Computed values

According to HSE, the complex formed by O-site C and Ga-site Hf in β-Ga2O3 (most stable geometry for each charge state) (remark: the pair may not be bound; its two charges lie on unlike sites or axes; not checked against measurements) has a defect level E(+1/-1) − E_v, hydrostatic strain with ΔV/V₀ = -1.5% of 3.269 eV, a defect level E(+1/-1) − E_v, hydrostatic strain with ΔV/V₀ = +1.5% of 3.169 eV, a CTL (+1/-1) referenced to the valence band edge, -2% in-plane biaxial strain on (001) of 3.140 eV, a CTL (+1/-1) referenced to the valence band edge, +2% in-plane biaxial strain on (001) of 3.182 eV, a Fermi level above E_V at which the stable charge state changes between +1 and -1, at -1% strain under uniaxial stress along [100] of 3.187 eV and a Fermi level above E_V at which the stable charge state changes between +1 and -1, at +1% strain under uniaxial stress along [100] of 3.247 eV. At the HSE level, Se on Si's site next to interstitial O in diamond cubic Si (space group Fd-3m) (in its lowest form at each charge) shows a defect level E(+1/0) − E_v, hydrostatic strain with ΔV/V₀ = -1.5% of 0.926 eV, a defect level E(+1/0) − E_v, hydrostatic strain with ΔV/V₀ = +1.5% of 0.954 eV, a thermodynamic transition level +1/0 above the valence band edge for -2% biaxial strain on (001), in the most stable defect orientation of 0.759 eV, a thermodynamic transition level +1/0 above the valence band edge for +2% biaxial strain on (001), in the most stable defect orientation of 0.749 eV, a Fermi level above E_V at which the stable charge state changes between +1 and 0, for the lowest-energy defect orientation at -1% strain under uniaxial stress along [110] of 0.872 eV and a Fermi level above E_V at which the stable charge state changes between +1 and 0, for the lowest-energy defect orientation at +1% strain under uniaxial stress along [110] of 0.915 eV. According to HSE, the complex formed by O-site N and O-site N in rhombohedral perovskite LaAlO3 (most stable geometry for each charge state) (remark: rough, as the host's stress is far from linear; the supercell may bias an open shell's anisotropy; not checked against measurements) has a defect level E(+3/+2) − E_v, hydrostatic strain with ΔV/V₀ = -1.5% of 1.618 eV, a defect level E(+3/+2) − E_v, hydrostatic strain with ΔV/V₀ = +1.5% of 1.797 eV, a CTL (+3/+2) referenced to the valence band edge, +2% in-plane biaxial strain on (001) of 1.750 eV, a Fermi level above E_V at which the stable charge state changes between +3 and +2, for the lowest-energy defect orientation at -1% strain under uniaxial stress along [100] of 1.606 eV and a Fermi level above E_V at which the stable charge state changes between +3 and +2, for the lowest-energy defect orientation at +1% strain under uniaxial stress along [100] of 1.688 eV.